Computed values

zinc-blende gallium monophosphide [F-43m], N–vacancy defect pair (N_P–V_P), charge 0, spin 1/2, about C1 symmetry, nucleus: P with 4 Ga at 2.35 to 2.38 Å, 6.16 Å from the atom with the most spin
functional: r²SCAN on HSE06 geometries
remark: this charge is never the stable one; the isotropic part lacks core polarization
isotropic ³¹P hyperfine coupling constant: 70.1 MHz
³¹P dipolar HFC A_dip (A∥ = A_iso + 2A_dip): 7.80 MHz